DFT results

With r2SCAN with spin–orbit coupling, we obtain for hole-type charge carriers in As1 Ge1 P1 Zn1 [R3m] (remark: The undoped crystal's own electrons and holes change the coefficient by 10 μV/K or more up to 10²⁰ per cm³ at 300 K, up to 10²⁰ at 600 K and up to 10²⁰ at 900 K, and the second set's often at heavier doping and lower temperature too. Those values, of which some even have their sign reversed, hang on the overlap, and on giving electrons and holes the same relaxation time. r2SCAN can close a real gap. HSE06 gives these bands a gap of 0.04 eV) a maximum S²σ/τ at 300 K of 7.7 ×10¹⁰ W/(m K² s), a maximum S²σ/τ at 600 K of 22 ×10¹⁰ W/(m K² s) and a maximum S²σ/τ at 900 K of 35 ×10¹⁰ W/(m K² s).
With r2SCAN with spin–orbit coupling, we obtain for hole-type charge carriers in Pt2 S3 [R-3m] (remark: The undoped crystal's own electrons and holes change the coefficient by 10 μV/K or more up to 10²¹ per cm³ at 300 K, up to 10²¹ at 600 K and up to 10²¹ at 900 K, and the second set's often at heavier doping and lower temperature too. Those values hang on the overlap, and on giving electrons and holes the same relaxation time. r2SCAN can close a real gap. HSE06 gives these bands no gap) a maximum S²σ/τ at 300 K of 1.3 ×10¹⁰ W/(m K² s), a maximum S²σ/τ at 600 K of 4.8 ×10¹⁰ W/(m K² s) and a maximum S²σ/τ at 900 K of 9.8 ×10¹⁰ W/(m K² s).
With HSE06 with spin–orbit coupling, we obtain for conduction electrons in As2 O7 Zr1 [C2/c] a maximum S²σ/τ at 300 K of 13 ×10¹⁰ W/(m K² s), a maximum S²σ/τ at 600 K of 28 ×10¹⁰ W/(m K² s) and a maximum S²σ/τ at 900 K of 35 ×10¹⁰ W/(m K² s).
With r2SCAN with spin–orbit coupling, we obtain for conduction electrons in ordered YAgTe0.5Se1.5 [Cm] a maximum S²σ/τ at 300 K of 6.5 ×10¹⁰ W/(m K² s), a maximum S²σ/τ at 600 K of 23 ×10¹⁰ W/(m K² s) and a maximum S²σ/τ at 900 K of 44 ×10¹⁰ W/(m K² s).